DFT results

MnCoB in Ima2; r²SCAN+rVV10; calculated band-gap energy: 0.0 eV
Ta4CoSi in I422, +0.8% uniaxial strain along [110]; r²SCAN; calculated band-gap energy: 0.0 eV
Al2RuTi in F-43m; HSE06; calculated band-gap energy: 0.9 eV
In3Zn3AsP2Te3 in Cm; r²SCAN; calculated band-gap energy: 0.8 eV